Computed values

Formula; Case; Method; Remark; Result
HCOOH(ads) → CHOH(ads) + O(ads) on Ir(211) with 1.6 nm⁻² of preadsorbed hexafluoroacetylacetonate; 1.82 nm² cell, hfac: hexafluoroacetylacetonate; harmonic transition-state theory on rev-vdW-DF2; this method missed its lab check on clean surfaces' barriers; "log10 of the forward rate constant in s⁻¹ (200 °C) 1.9; log10 of the forward rate constant in s⁻¹ (300 °C) 3.7; log10 of the forward rate constant in s⁻¹ (400 °C) 5.0; log10 of the backward rate constant in s⁻¹ (300 °C, per site at unit coverages) 2.9"
reaction AlH(EtCp)* → Al(EtCp)* + H* on Al-terminated Ni2Al3(10-11); -; harmonic transition-state theory on r2SCAN+rVV10//rev-vdW-DF2; the same calculation in rev-vdW-DF2 missed its lab check on barriers; "log10 of the forward rate constant in s⁻¹ (200 °C) 11.2; log10 of the forward rate constant in s⁻¹ (300 °C) 11.5; log10 of the forward rate constant in s⁻¹ (400 °C) 11.7; log10 of the backward rate constant in s⁻¹ (300 °C, per site at unit coverages) 8.9"
reaction Hf(CH3O)(MeCp)2(CH3)* → Hf(CH3O)(MeCp)(CH3)* + (MeCp)* on Si-terminated HfSi(210) (axes b < c < a); -; harmonic transition-state theory on rev-vdW-DF2; "this method missed its lab check on barriers; DFT didn't follow the whole path"; "log10 of the forward rate constant in s⁻¹ (200 °C) 5.1; log10 of the forward rate constant in s⁻¹ (300 °C) 6.8; log10 of the forward rate constant in s⁻¹ (400 °C) 7.9; log10 of the backward rate constant in s⁻¹ (300 °C, per site at unit coverages) -5.8; log10 of the reaction probability per collision from the gas (300 °C) 0.0"
reaction Cu(CF3C(O)CC(CF3)O)(vtms)* → Cu(vtms)* + CF3C(O)CC(CF3)O* on Al/Cu-terminated θ-CuAl2(101); vtms: vinyltrimethylsilane, SiC5H12; harmonic transition-state theory on rev-vdW-DF2; "this method missed its lab check on barriers; a bond is so stretched that an adsorbate may be little more than its pieces; the saddle has no imaginary mode on a rigid slab"; "log10 of the forward rate constant in s⁻¹ (200 °C) 11.8; log10 of the forward rate constant in s⁻¹ (300 °C) 11.8; log10 of the forward rate constant in s⁻¹ (400 °C) 11.9"
AlH(CH3)2* dissociation to Al(CH3)2* + H* over Al-precovered, Al-terminated Al3Ta(110) (17.2 adatoms/nm²); slab cell with a surface area of 1.4 nm²; harmonic transition-state theory on optB88-vdW//rev-vdW-DF2; the same calculation in rev-vdW-DF2 missed its lab check on clean surfaces' barriers; "log10 of the forward rate constant in s⁻¹ (200 °C) 7.9; log10 of the forward rate constant in s⁻¹ (300 °C) 8.7; log10 of the forward rate constant in s⁻¹ (400 °C) 9.2; log10 of the backward rate constant in s⁻¹ (300 °C, per site at unit coverages) 10.3; log10 of the reaction probability per collision from the gas (300 °C) 0.0"
CH2C(C)C(C)CH2(ads) → CH2C(C)CC(ads) + CH2(ads) on mixed-terminated (Al/Ru) RuAl(110); -; harmonic transition-state theory on rev-vdW-DF2; this method missed its lab check on barriers; "log10 of the forward rate constant in s⁻¹ (200 °C) -0.4; log10 of the forward rate constant in s⁻¹ (300 °C) 2.0; log10 of the forward rate constant in s⁻¹ (400 °C) 3.8; log10 of the backward rate constant in s⁻¹ (300 °C, per site at unit coverages) 4.7"
fragmentation Ta(CH3)3(NH2)Cl2(a) → Ta(CH3)3Cl2(a) + NH2(a) on (10-11)-oriented ε-TaN with nitrogen termination; -; harmonic transition-state theory on rev-vdW-DF2; "this method missed its lab check on barriers; a bond is so stretched that an adsorbate may be little more than its pieces; a pose with a barely broken bond is lower; the barrier may be too low, as DFT didn't follow the whole path"; "log10 of the forward rate constant in s⁻¹ (200 °C) 12.0; log10 of the forward rate constant in s⁻¹ (300 °C) 12.2; log10 of the forward rate constant in s⁻¹ (400 °C) 12.4"
reaction Rh(C2H4)2(Cp)* + O* → Rh(cyclo[CCHCHCHCH])(C2H4)2* + OH* on Rh(211) precovered with 7.9 O per nm²; slab cell with a surface area of 1.78 nm²; harmonic transition-state theory on RPBE//rev-vdW-DF2; "the layer rearranges into a higher form than its reference, and a lower one may exist; an adsorbate's ring lies on the surface, and has nearly left its metal; an adsorbed state may be short-lived; may be too fast, as any rise to the separated fragments isn't counted"; "log10 of the forward rate constant in s⁻¹ (200 °C, per site at unit coverages) -1.1; log10 of the forward rate constant in s⁻¹ (300 °C, per site at unit coverages) 1.4; log10 of the forward rate constant in s⁻¹ (400 °C, per site at unit coverages) 3.1"
dissociation of adsorbed CH3CH(CH3)OH to adsorbed CH3CH(CH2)OH and H on Ru(0001) with 2.5 preadsorbed acetylacetonate ligands per nm²; 1.59 nm² cell, acac: acetylacetonate; harmonic transition-state theory on RPBE//rev-vdW-DF2; "may be too fast, as any rise to the separated fragments isn't counted; the reactant is unbound in this method, so this means little"; "log10 of the forward rate constant in s⁻¹ (200 °C) 3.0; log10 of the forward rate constant in s⁻¹ (300 °C) 4.7; log10 of the forward rate constant in s⁻¹ (400 °C) 5.8"
dissociation of adsorbed N2O into adsorbed NO and N on CH2CHCH2-precovered Mo(110) (2.7 CH2CHCH2 per nm²); slab cell with a surface area of 1.12 nm²; harmonic transition-state theory on optB88-vdW//rev-vdW-DF2; "the same calculation in rev-vdW-DF2 missed its lab check on clean surfaces' barriers; an adsorbed state may be short-lived; it may split as it lands"; "log10 of the forward rate constant in s⁻¹ (200 °C) 7.6; log10 of the forward rate constant in s⁻¹ (300 °C) 8.5; log10 of the forward rate constant in s⁻¹ (400 °C) 9.2"
surface step Al(CH3)2Cl(ads) → Al(CH3)Cl(ads) + CH3(ads) on Al/Ni-terminated NiAl(110) with a preadsorbed CH2CHCH2 coverage of 3.2 nm⁻²; slab cell with a surface area of 0.94 nm²; harmonic transition-state theory on rev-vdW-DF2; "this method missed its lab check on clean surfaces' barriers; the barrier may be too high, as the path starts above the reactants' lowest state; the saddle has no imaginary mode on a rigid slab; may be too fast, as any rise to the separated fragments isn't counted"; "log10 of the forward rate constant in s⁻¹ (200 °C) 5.1; log10 of the forward rate constant in s⁻¹ (300 °C) 6.4; log10 of the forward rate constant in s⁻¹ (400 °C) 7.2; log10 of the reaction probability per collision from the gas (300 °C, if the layer doesn't block it) -3.2"
*CH3N(CH2)CH2 → *CH3N(CH)CH2 + *H over Pt(111); -; harmonic transition-state theory on RPBE//rev-vdW-DF2; -; "log10 of the forward rate constant in s⁻¹ (200 °C) 9.2; log10 of the forward rate constant in s⁻¹ (300 °C) 10.1; log10 of the forward rate constant in s⁻¹ (400 °C) 10.8; log10 of the backward rate constant in s⁻¹ (300 °C, per site at unit coverages) 5.0"
formation of MoBr* and O* from MoOBr* on the Mo/N-terminated β-Mo2N(001) slab; -; harmonic transition-state theory on RPBE//rev-vdW-DF2; -; "log10 of the forward rate constant in s⁻¹ (200 °C) -4.9; log10 of the forward rate constant in s⁻¹ (300 °C) -1.8; log10 of the forward rate constant in s⁻¹ (400 °C) 0.4; log10 of the backward rate constant in s⁻¹ (300 °C, per site at unit coverages) 7.7"
reaction Ni(CH2CHCH2)(Cp)* → Ni(CH2CHCH)(Cp)* + H* on Ni/Si-terminated NiSi(111) precovered with 2.6 H per nm²; slab cell with a surface area of 1.16 nm²; harmonic transition-state theory on optB88-vdW//rev-vdW-DF2; "the same calculation in rev-vdW-DF2 missed its lab check on clean surfaces' barriers; the layer rearranges into a higher form than its reference, and a lower one may exist; the surface itself rearranges; may be too fast, as any rise to the separated fragments isn't counted"; "log10 of the forward rate constant in s⁻¹ (200 °C) 0.3; log10 of the forward rate constant in s⁻¹ (300 °C) 2.5; log10 of the forward rate constant in s⁻¹ (400 °C) 4.0"
scission of Zr(C2H5)F3* into ZrF3* and C2H5* on Al-terminated ZrAl3 (110) in the D0₂₃ (ZrAl3-type) structure; -; harmonic transition-state theory on RPBE//rev-vdW-DF2; -; "log10 of the forward rate constant in s⁻¹ (200 °C) 6.2; log10 of the forward rate constant in s⁻¹ (300 °C) 7.6; log10 of the forward rate constant in s⁻¹ (400 °C) 8.5; log10 of the backward rate constant in s⁻¹ (300 °C, per site at unit coverages) 7.9"
cyclo[CH(SiI3)CHCHCHCH]* → (Cp)* + SiI3* on the Mo/Si-terminated tetragonal MoSi2(110) surface; -; harmonic transition-state theory on r2SCAN+rVV10//rev-vdW-DF2; "the same calculation in rev-vdW-DF2 missed its lab check on barriers; the path may rise further; only an estimate, as no saddle converged"; "log10 of the forward rate constant in s⁻¹ (200 °C) 9.2; log10 of the forward rate constant in s⁻¹ (300 °C) 9.6; log10 of the forward rate constant in s⁻¹ (400 °C) 9.8; log10 of the backward rate constant in s⁻¹ (300 °C, per site at unit coverages) 2.3; log10 of the reaction probability per collision from the gas (300 °C) 0.0"